compound & space group & theory & result \\
\hline
La3Au2Zn2Ge4 & Immm & DFT (r2SCAN) & EFG V$_{zz}$ (Au) 26.4 ×10²¹ V/m²; asymmetry parameter of the electric field gradient at Au 0.28; unsigned quadrupole coupling constant (QCC) of Au 349 MHz; highest-frequency Au NQR line 177 MHz \\
Au$_{2}$SnAs & R-3m & DFT (r2SCAN) & EFG V$_{zz}$ (Au) 0.73 ×10²¹ V/m²; asymmetry parameter of the electric field gradient at Au 0.00; unsigned quadrupole coupling constant (QCC) of Au 9.61 MHz; highest-frequency Au NQR line 4.81 MHz \\
C$_{12}$H$_{11}$HgI$_{2}$N$_{3}$O$_{2}$ & P-1 & r2SCAN+rVV10 & EFG V$_{zz}$ (Hg) -38.8 ×10²¹ V/m²; asymmetry parameter of the electric field gradient at Hg 0.73; unsigned quadrupole coupling constant (QCC) of Hg 363 MHz; highest-frequency Hg NQR line 197 MHz \\
CaAu$_{2}$Ga$_{2}$ & I4/mmm & DFT (r2SCAN) & EFG V$_{zz}$ (Au) -11.3 ×10²¹ V/m²; asymmetry parameter of the electric field gradient at Au 0.00 \\
Pd$_{2}$PtCu$_{2}$Au$_{2}$ & C2/m & DFT (r2SCAN) & EFG V$_{zz}$ (Au) -5.18 ×10²¹ V/m²; asymmetry parameter of the electric field gradient at Au 0.67 \\
HfPdAu$_{2}$ & Pmmn & DFT (r2SCAN) & EFG V$_{zz}$ (Au) -5.18 ×10²¹ V/m²; asymmetry parameter of the electric field gradient at Au 0.87; unsigned quadrupole coupling constant (QCC) of Au 68.5 MHz; highest-frequency Au NQR line 38.3 MHz \\
NaOsCl6 & P42/m & r2SCAN+rVV10 & EFG V$_{zz}$ (Os) -1.93 ×10²¹ V/m²; asymmetry parameter of the electric field gradient at Os 0.76 \\
CaMg4Au & Pmma & DFT (r2SCAN) & EFG V$_{zz}$ (Au) -5.01 ×10²¹ V/m²; asymmetry parameter of the electric field gradient at Au 0.60 \\
AuSbS$_{2}$ & R-3m & r2SCAN+rVV10 & EFG V$_{zz}$ (Au) -46.0 ×10²¹ V/m²; asymmetry parameter of the electric field gradient at Au 0.00; unsigned quadrupole coupling constant (QCC) of Au 608 MHz; highest-frequency Au NQR line 304 MHz \\
CaYAuSe$_{3}$ & Cmcm & DFT (r2SCAN) & EFG V$_{zz}$ (Au) 12.1 ×10²¹ V/m²; asymmetry parameter of the electric field gradient at Au 0.69; unsigned quadrupole coupling constant (QCC) of Au 161 MHz; highest-frequency Au NQR line 86.4 MHz \\
CsAuI$_{2}$Br$_{2}$ & P2$_{1}$/c & r2SCAN+rVV10 & EFG V$_{zz}$ (Au) 7.75 ×10²¹ V/m²; asymmetry parameter of the electric field gradient at Au 0.30 \\
Y$_{4}$RhIr & C2/c & DFT (r2SCAN) & EFG V$_{zz}$ (Ir) 18.9 ×10²¹ V/m²; asymmetry parameter of the electric field gradient at Ir 0.69; unsigned quadrupole coupling constant (QCC) of Ir 372 MHz; highest-frequency Ir NQR line 200 MHz \\
MnNi$_{2}$Ir & P4/mmm & DFT (r2SCAN) & EFG V$_{zz}$ (Mn) 1.36 ×10²¹ V/m²; unsigned quadrupole coupling constant (QCC) of Mn 10.8 MHz; highest-frequency Mn NQR line 3.25 MHz \\
Mo3Rh6Pt & P21/m & DFT (r2SCAN) & EFG V$_{zz}$ (Pt) 3.47 ×10²¹ V/m²; asymmetry parameter of the electric field gradient at Pt 0.05 \\
SrPtAuAl5 & Imm2 & DFT (r2SCAN) & EFG V$_{zz}$ (Pt) -1.85 ×10²¹ V/m²; asymmetry parameter of the electric field gradient at Pt 0.71 \\
Zr$_{3}$Pd$_{2}$PtAl$_{3}$ & P-62m & DFT (r2SCAN) & EFG V$_{zz}$ (Pt) 19.4 ×10²¹ V/m²; asymmetry parameter of the electric field gradient at Pt 0.00 \\
NaCu$_{2}$HgCl$_{6}$ & C2/c & r2SCAN+U+rVV10 & EFG V$_{zz}$ (Hg) -31.7 ×10²¹ V/m²; asymmetry parameter of the electric field gradient at Hg 0.15; unsigned quadrupole coupling constant (QCC) of Hg 296 MHz; highest-frequency Hg NQR line 149 MHz \\
Ca2Ni3AuGe4 & P-4m2 & DFT (r2SCAN) & EFG V$_{zz}$ (Au) 4.05 ×10²¹ V/m²; asymmetry parameter of the electric field gradient at Au 0.00 \\
Sc$_{2}$MgAu$_{2}$Zn$_{2}$Al & P-4m2 & DFT (r2SCAN) & EFG V$_{zz}$ (Au) 2.17 ×10²¹ V/m²; asymmetry parameter of the electric field gradient at Au 0.38 \\
AuScSnTe$_{3}$ & P2$_{1}$/m & r2SCAN+rVV10 & EFG V$_{zz}$ (Au) 16.7 ×10²¹ V/m²; asymmetry parameter of the electric field gradient at Au 0.66; unsigned quadrupole coupling constant (QCC) of Au 221 MHz; highest-frequency Au NQR line 118 MHz \\
Th$_{2}$RuIr$_{3}$Si$_{4}$ & P-4m2 & DFT (r2SCAN) & EFG V$_{zz}$ (Ru) 4.37 ×10²¹ V/m² \\
ScHfIrAu & P4mm & DFT (r2SCAN) & EFG V$_{zz}$ (Au) 1.41 ×10²¹ V/m²; asymmetry parameter of the electric field gradient at Au 0.00; unsigned quadrupole coupling constant (QCC) of Au 18.7 MHz; highest-frequency Au NQR line 9.35 MHz \\
La$_{2}$Mg$_{4}$IrAu & Amm2 & DFT (r2SCAN) & EFG V$_{zz}$ (Ir) 30.7 ×10²¹ V/m²; asymmetry parameter of the electric field gradient at Ir 0.78; unsigned quadrupole coupling constant (QCC) of Ir 606 MHz; highest-frequency Ir NQR line 332 MHz; EFG V$_{zz}$ (Au) 27.0 ×10²¹ V/m²; asymmetry parameter of the electric field gradient at Au 0.60 \\
Y6IrTe2 & P-62m & r2SCAN+rVV10 & EFG V$_{zz}$ (Ir) 25.1 ×10²¹ V/m²; asymmetry parameter of the electric field gradient at Ir 0.00; unsigned quadrupole coupling constant (QCC) of Ir 496 MHz; highest-frequency Ir NQR line 248 MHz \\
Ce$_{4}$OS$_{6}$ & P6$_{3}$mc & DFT (r2SCAN) & EFG V$_{zz}$ (O) 0.90 ×10²¹ V/m²; asymmetry parameter of the electric field gradient at O 0.00; unsigned quadrupole coupling constant (QCC) of O 0.560 MHz; highest-frequency O NQR line 0.168 MHz \\
Rh$_{3}$Ir$_{2}$Pt$_{4}$ & C2/m & DFT (r2SCAN) & EFG V$_{zz}$ (Ir) -0.44 ×10²¹ V/m²; asymmetry parameter of the electric field gradient at Ir 0.34; unsigned quadrupole coupling constant (QCC) of Ir 8.74 MHz; highest-frequency Ir NQR line 4.45 MHz \\
Hf$_{2}$Ir$_{3}$Al$_{9}$ & Cmcm & DFT (r2SCAN) & EFG V$_{zz}$ (Hf) -5.19 ×10²¹ V/m²; unsigned quadrupole coupling constant (QCC) of Hf 423 MHz; highest-frequency Hf NQR line 90.2 MHz \\
Ba$_{8}$IrPt$_{3}$ & R-3m & r2SCAN+rVV10 & EFG V$_{zz}$ (Ir) -2.63 ×10²¹ V/m²; asymmetry parameter of the electric field gradient at Ir 0.00; unsigned quadrupole coupling constant (QCC) of Ir 51.9 MHz; highest-frequency Ir NQR line 25.9 MHz; EFG V$_{zz}$ (Pt) -5.26 ×10²¹ V/m²; asymmetry parameter of the electric field gradient at Pt 0.27 \\
V3Rh3Pt2 & Pmmm & DFT (r2SCAN) & EFG V$_{zz}$ (Pt) -4.75 ×10²¹ V/m²; asymmetry parameter of the electric field gradient at Pt 0.69 \\
Ba$_{5}$In$_{2}$Ga & Pbam & DFT (r2SCAN) & EFG V$_{zz}$ (In) -10.3 ×10²¹ V/m²; asymmetry parameter of the electric field gradient at In 0.11; unsigned quadrupole coupling constant (QCC) of In 192 MHz; highest-frequency In NQR line 32.0 MHz; EFG V$_{zz}$ (Ga) 4.02 ×10²¹ V/m²; asymmetry parameter of the electric field gradient at Ga 0.64 \\
PuPt & Cmcm & DFT (r2SCAN) & EFG V$_{zz}$ (Pt) 13.5 ×10²¹ V/m²; asymmetry parameter of the electric field gradient at Pt 0.46 \\
UNiSi & Pnma & DFT (r2SCAN) & EFG V$_{zz}$ (Ni) 2.04 ×10²¹ V/m²; asymmetry parameter of the electric field gradient at Ni 0.37; unsigned quadrupole coupling constant (QCC) of Ni 7.99 MHz; highest-frequency Ni NQR line 4.08 MHz; EFG V$_{zz}$ (Si) 1.08 ×10²¹ V/m²; asymmetry parameter of the electric field gradient at Si 0.46 \\